Simulation summary

According to GGA-PBEsol, a (110) slab of gallium (Ga) [Cmcm] (15.7 Å slab) has an electronic density of states near the Fermi level (within about 0.4 eV) of 0.377 states/eV per atom.
According to r2SCAN-L, Cr substituting for Al in MnAl [Pm-3m] (1 in 16) has an electronic density of states near the Fermi level (within about 0.4 eV) of 0.785 states/eV per atom, an electron spin polarization in an energy window around EF of -11.87 %, a net spin magnetization integrated over the cell of 45.82 μ_B and a maximum spin magnetic moment on a single atom of 3.054 μ_B.
According to r²SCAN, Vac_V (q = 0) in BaAg2VS4 [I222] (periodic cell with 32 atoms) has an electronic density of states near the Fermi level (within about 0.4 eV) of 0.322 states/eV per atom, an electron spin polarization in an energy window around EF of 13.99 %, a net spin magnetization integrated over the cell of 0.746 μ_B and a maximum spin magnetic moment on a single atom of 0.781 μ_B.
At the DFT-LDA level, In4Bi3SbO8 [R-3m] (remark: doubtful) shows an electronic density of states near the Fermi level (within about 0.4 eV) of 0.191 states/eV per atom.
At the BEEF-vdW level, ordered VMoSi3.5Ge0.5 [Cm] shows an electronic density of states near the Fermi level (within about 0.4 eV) of 0.332 states/eV per atom and an energy relative to the composition-weighted average of VMoGe4 and VMoSi4 in their Cmme forms of 11.98 meV per atom.
According to HSE, La_W in WAl5 [P6322] (1 out of 8) has an electronic density of states near the Fermi level (within about 0.4 eV) of 0.222 states/eV per atom.
According to HSE03, niobium diselenide (NbSe2) [P63/mmc] has an electronic density of states near the Fermi level (within about 0.4 eV) of 0.545 states/eV per atom.
According to HSE, V_S (q = 0) (4-fold site) in Bi5S8 [F-43m] (periodic cell with 26 atoms) has an electronic density of states near the Fermi level (within about 0.4 eV) of 0.001 states/eV per atom.
According to HSE, N_O (site 2 of 6) in SrLa3Ti4O12 [Pmm2] (1 out of 24) has an electronic density of states near the Fermi level (within about 0.4 eV) of 0.261 states/eV per atom.
At the HSE level, Sr2Ca6Ir [Fm-3m] shows an electronic density of states near the Fermi level (within about 0.4 eV) of 0.757 states/eV per atom.
At the r2SCAN+rVV10 level, Ru_Rh (11-fold site) in SrRh6Sb3As [P-6m2] (1 out of 18) shows an electronic density of states near the Fermi level (within about 0.4 eV) of 0.446 states/eV per atom.
At the r²SCAN level, a neutral Zr vacancy (site 2 of 3) in HfZr3VN5 [I4mm] (50-atom cell) (remark: not the ground state) shows an electronic density of states near the Fermi level (within about 0.4 eV) of 0.332 states/eV per atom, an electron spin polarization in an energy window around EF of 28.74 %, a net spin magnetization integrated over the cell of 11.38 μ_B and a maximum spin magnetic moment on a single atom of 1.987 μ_B.
According to r2SCAN+SOC, Si substituting for Al in ZrIn2Al [I4/mmm] (1 in 9) has an electronic density of states near the Fermi level (within about 0.4 eV) of 0.280 states/eV per atom.
According to mTASK, V_Nb (q = 0) (site 3 of 3) in Hf5Nb3CN7 [Pm] (periodic cell with 32 atoms) has an electronic density of states near the Fermi level (within about 0.4 eV) of 0.251 states/eV per atom.
According to HISS, Mn2CoAl2B2 [Cmmm] has an electronic density of states near the Fermi level (within about 0.4 eV) of 0.212 states/eV per atom, an electron spin polarization in an energy window around EF of -15.93 % and a maximum spin magnetic moment on a single atom of 1.013 μ_B.
According to MS-B86bl, Y5Co2Si [Fmmm] has an electronic density of states near the Fermi level (within about 0.4 eV) of 0.983 states/eV per atom.
According to BEEF-vdW, Mo6MnFeAl4C4 [Cm] has an electronic density of states near the Fermi level (within about 0.4 eV) of 0.527 states/eV per atom, an electron spin polarization in an energy window around EF of -20.64 % and a maximum spin magnetic moment on a single atom of 2.011 μ_B.
According to r²SCAN, Ga_Sc (q = 0) in ScHfCuGa [F-43m] (periodic cell with 32 atoms) has an electronic density of states near the Fermi level (within about 0.4 eV) of 0.551 states/eV per atom, an electron spin polarization in an energy window around EF of 3.23 %, a net spin magnetization integrated over the cell of 5.835 μ_B and a maximum spin magnetic moment on a single atom of 0.509 μ_B.
According to GGA-PBEsol, Ta_Sc (site 3 of 3) in Sc5Ti3N8 [R-3m] (1 out of 10) has an electronic density of states near the Fermi level (within about 0.4 eV) of 0.281 states/eV per atom.
At the r²SCAN level, BaMgPb [P4/nmm] shows an electronic density of states near the Fermi level (within about 0.4 eV) of 0.173 states/eV per atom, a Voigt–Reuss–Hill shear modulus of 20.96 GPa, a Hill Young's modulus EH of 51.21 GPa, an elastic constant C11 of 64.95 GPa, an elastic constant C12 of 11.64 GPa and an elastic constant C13 of 19.29 GPa.
At the HSE12 level, H_i (q = 0) in Ta3W [R-3m] (periodic cell with 32 atoms) shows an electronic density of states near the Fermi level (within about 0.4 eV) of 0.764 states/eV per atom.
According to r2SCAN+D3(BJ)-ATM, LaPd4Ga [Cmmm] has an electronic density of states near the Fermi level (within about 0.4 eV) of 0.334 states/eV per atom.
According to r²SCAN, Cu_Pd (q = 0) (12-fold site) in Pd5CuAs [P4/mmm] (periodic cell with 28 atoms) has an electronic density of states near the Fermi level (within about 0.4 eV) of 0.497 states/eV per atom.
According to GGA-PBEsol, V_O (q = 0) in GdNi2O4 [I41/a] (periodic cell with 28 atoms) has an electronic density of states near the Fermi level (within about 0.4 eV) of 0.664 states/eV per atom, an electron spin polarization in an energy window around EF of -28.84 %, a net spin magnetization integrated over the cell of 31.26 μ_B and a maximum spin magnetic moment on a single atom of 6.868 μ_B.